Computed values

Calculations on a Si-on-C antisite defect paired with a H interstitial defect in 4H-carborundum (4H polytype, charge -1, on the C site with 4 Si at 1.89 Å, atom: C with 4 Si at 1.86 to 1.89 Å, 2.3 Å from the defect) with HSE06 ΔSCF on r2SCAN geometries (remark: such values missed their lab check) yield a C 1s XPS chemical shift vs. the equivalent site in the defect-free crystal of -0.91 eV and a C 1s XPS chemical shift vs. the mean of all carbon sites in the defect-free crystal of -0.88 eV.
With r2SCAN+rVV10//rev-vdW-DF2, we obtain for the reaction Rh(cod)Cp(g) + 35/2 HCHO(g) → Rh(s) + 35/2 CO(g) + 13 CH4(g) (cod: 1,5-cyclooctadiene) (remark: this method missed its lab check, putting depositions too far uphill) a ΔE$_{el}$ for the reaction of -7.55 eV, a reaction free energy ΔG(T = 200 °C, p$_i$ = 1 bar for each gas) of -16.27 eV, a reaction free energy ΔG(T = 300 °C, p$_i$ = 1 bar for each gas) of -17.99 eV and a reaction free energy ΔG(T = 400 °C, p$_i$ = 1 bar for each gas) of -19.68 eV.
Calculations on MoOCl3 adsorbed on Mo/N-terminated β-Mo2N(001) with rev-vdW-DF2 (remark: this method missed its lab check) yield an E$_{ad}$ (negative = bound) of -5.67 eV and a formation energy w.r.t. Mo(s) + HCl(g) + H$_2$O(g) + H$_2$(g) of -6.10 eV.
With PBE0-D3(BJ)//ωB97X-D3(BJ), we obtain for the gas-phase dissociative ionization e⁻ + Ni(CO)2(SMe2) → Ni(CO)(SMe2)⁺ + CO + 2 e⁻ (remark: not checked against measurements; the double hybrid and the other functionals disagree) a thermochemical threshold at 0 K of 7.79 eV.
With HSE06-D3(BJ)//r2SCAN+rVV10, we obtain for the etch step *ZrF4 + HCl(g) → *ZrF4-Cl + H (on 1 O) (HCl splitting its H-Cl bond) on fluorinated monoclinic ZrO2(-111), with 18.0 F per nm² (at a site with one Zr that starts bonded to O at 1.97, O at 1.99, O at 2.24, F at 2.02, F at 2.07, F at 2.16 and F at 2.36 Å, 1.33 nm² cell) (remark: the product is barely a minimum; the surface is metastable, as it has a lower form) a computed bandgap of the thin slab with surface states in the adsorbed-product configuration of 4.77 eV.
Calculations on Pt on Si's site in alpha-quartz SiO2 [P3221] (net spin 2 μB at charge 0 and 1 μB at charge -1) with HISS (remark: such values missed their lab check) yield a Franck–Condon energy E$_{FC}$ in final charge state 0, from the ground-state geometry of initial charge state -1 of 1.06 eV, a HR factor, q = 0, starting at the q = -1 geometry of 39, an energy of the effective phonon mode at charge 0, 1D configuration coordinate for the 0/-1 transition of 20 meV, a Franck–Condon energy E$_{FC}$ in final charge state -1, from the ground-state geometry of initial charge state 0 of 1.10 eV, a HR factor, q = -1, starting at the q = 0 geometry of 35 and an energy of the effective phonon mode at charge -1, 1D configuration coordinate for the 0/-1 transition of 23 meV.
Calculations on Pca2₁ Hf$_{0.5}$Zr$_{0.5}$O$_2$ with 9.38% Sr on cation sites, compensated by vacancies on 4.69% of O sites (stress-free, one quasi-random Zr15Hf14Sr3O61 cell) with HSE06 (remark: not checked against measurements) yield a K$_{VRH}$ of 184 GPa and a Hill-averaged shear modulus of 82 GPa.
Calculations on Mg-substituted wurtzite ZnO (41.7% cation-site substitution) (stress-free, one quasi-random Zn28Mg20O48 cell, single domain) with LDA (remark: not checked against measurements) yield a stress-form piezoelectric constant (e33) of 1.50 C/m2, a stress-form piezoelectric constant (e31) of -0.68 C/m2, a stress-form piezoelectric constant (e15) of -0.49 C/m2 and a substrate-clamped piezoelectric coefficient (e$_{31}$,f) of -1.53 C/m2.